CaLaGe3 (space group Cmcm, No. 63) | DFT-r2SCAN | maximum ρλ over the transport axes 48.1 ×10⁻¹⁶ Ω m²
La10Ga3Te3 (space group P-62m, No. 189) | DFT-r2SCAN | maximum ρλ over the transport axes 53.0 ×10⁻¹⁶ Ω m² | transport spin polarization 39 %
YCoAl (space group Pnma, No. 62) | DFT-r2SCAN | maximum ρλ over the transport axes 31.2 ×10⁻¹⁶ Ω m²
Ag3Ga6Al (space group P-3m1, No. 164) | DFT-r2SCAN | maximum ρλ over the transport axes 18.8 ×10⁻¹⁶ Ω m²
Pd2CuIn (space group P4/mmm, No. 123) | DFT-r2SCAN | maximum ρλ over the transport axes 22.3 ×10⁻¹⁶ Ω m²
Ti2N (space group R-3m) | DFT-r2SCAN | maximum ρλ over the transport axes 41.0 ×10⁻¹⁶ Ω m²
HfCo2P2 (space group I4/mmm, No. 139) | DFT-r2SCAN | maximum ρλ over the transport axes 36.4 ×10⁻¹⁶ Ω m²
AuAlBi (space group P4/nmm, No. 129) | DFT-r2SCAN | maximum ρλ over the transport axes 13.0 ×10⁻¹⁶ Ω m²